With MACE-MPA-0 (machine-learned potential), we obtain for a neutral interstitial O atom in rock-salt PbTe (32-atom supercell, Te-rich conditions) an E_form of -0.83 eV.
With DFT (PBEsol), we obtain for TiSi [Cmmm] an E_form of -0.61 eV per atom. As measured, TiSi (Pnma) has a formation enthalpy of -159 kJ/mol, or -0.824 eV/atom.